Computed values

According to r2SCAN-D4//ωB97X-D3(BJ), the appearance of S⁺ from gaseous WOS2 under electron impact (co-products: WOS + 2 e⁻) (remark: not checked against measurements; a ground state's spin is unsure) has a thermochemical threshold at 0 K of 15.17 eV. According to ωB97M-V//ωB97X-D3(BJ), formation of the CF3⁺ fragment ion via e⁻ + Zn(CF3) → Zn + CF3⁺ + 2e⁻ in the gas phase (remark: not checked against measurements) has a thermochemical threshold at 0 K of 9.65 eV. According to ωB97M-V//ωB97X-D3(BJ), the gas-phase dissociative electron attachment e⁻ + CHF=CF → C2F2⁻ + H (parent molecule: 1,2-difluorovinyl radical) (remark: not checked against measurements) has a thermochemical threshold at 0 K of 2.12 eV. At the B2GP-PLYP-D3(BJ)//ωB97X-D3(BJ) level, the gas-phase dissociative electron attachment e⁻ + Nb(OEt) → Nb + OEt⁻ (remark: not checked against measurements) shows a thermochemical threshold at 0 K of 2.72 eV. At the PBE0-D3(BJ)//ωB97X-D3(BJ) level, the gas-phase ion-pair formation e⁻ + MoCl(CO)4 → MoCl(CO)3⁻ + CO⁺ + e⁻ (remark: not checked against measurements) shows a thermochemical threshold at 0 K of 11.66 eV. According to ωB97M-V//ωB97X-D3(BJ), the gas-phase dissociative electron attachment e⁻ + CoCp(CO)2 → Co(CO)2 + Cp⁻ (remark: not checked against measurements; unsure, as CCSD(T) disagrees) has a thermochemical threshold at 0 K of 1.55 eV. At the B2GP-PLYP-D3(BJ)//ωB97X-D3(BJ) level, the gas-phase dissociative electron attachment e⁻ + TaCl4Br → TaCl4 + Br⁻ (remark: not checked against measurements) shows a thermochemical threshold at 0 K of -0.13 eV. According to r2SCAN-D4//ωB97X-D3(BJ), the gas-phase ion-pair process e⁻ + GaF(NH2) → GaF⁺ + NH2⁻ + e⁻ (remark: not checked against measurements) has a thermochemical threshold at 0 K of 11.21 eV. At the B2GP-PLYP-D3(BJ)//ωB97X-D3(BJ) level, the gas-phase dissociative electron attachment e⁻ + HNMe2 → CH2NHMe⁻ + H (parent molecule: dimethylamine) (remark: not checked against measurements) shows a thermochemical threshold at 0 K of 4.39 eV. According to B2GP-PLYP-D3(BJ)//ωB97X-D3(BJ), gas-phase ion-pair production with cation rearrangement (e⁻ + WCl5(SH) → WCl4(SH)⁺ + Cl⁻ + e⁻) (remark: not checked against measurements) has a thermochemical threshold at 0 K of 6.22 eV. According to B2GP-PLYP-D3(BJ)//ωB97X-D3(BJ), the dissociative attachment of a free electron to BF(NH2)2 (gas phase, products B(NH2)2⁻ and F) (remark: not checked against measurements) has a thermochemical threshold at 0 K of 7.19 eV. According to PBE0-D3(BJ)//ωB97X-D3(BJ), the gas-phase dissociative electron attachment e⁻ + Hf(OMe)4(OH2) → Hf(OMe)4⁻ + H2O (remark: not checked against measurements) has a thermochemical threshold at 0 K of 1.08 eV.